When AsAuSe4Tl2 (I-42m, No. 121) is calculated with r2SCAN+rVV10, the magnetization M is 0.00 μB per atom.